Computed values

According to DD-r2SCANH with spin-orbit coupling, thorium germanate [I41/amd] has an offset of the lowest direct gap above the band gap computed with DD-r²SCANH of 0.04 eV.

At the DD-r2SCANH with spin-orbit coupling level, the silver vanadium oxide AgV3O8 [P21/m] shows an offset of the lowest direct gap above the band gap computed with DD-r²SCANH of 0.04 eV.

At the DD-r2SCANH with spin-orbit coupling level, Ag2BeSiSe4 [I-4] shows an offset of the lowest direct gap above the band gap computed with DD-r²SCANH of 0.01 eV.

According to DD-r2SCANH with spin-orbit coupling, CuScSeS [P3m1] has an offset of the lowest direct gap above the band gap computed with DD-r²SCANH of 0.55 eV.

According to DD-r2SCANH with spin-orbit coupling, CuGaSeS [Pmm2] has an offset of the lowest direct gap above the band gap computed with DD-r²SCANH of 0.00 eV.

At the DD-r2SCANH with spin-orbit coupling level, tantalum(V) nitride [Cmcm] shows an offset of the lowest direct gap above the band gap computed with DD-r²SCANH of 0.21 eV.

According to DD-r2SCANH with spin-orbit coupling, bismuth selenite [P21/c] has an offset of the lowest direct gap above the band gap computed with DD-r²SCANH of 0.02 eV.

At the DD-r2SCANH level, LiNbO3-type magnesium titanate shows an offset of the lowest direct gap above the band gap computed with DD-r²SCANH of 0.20 eV.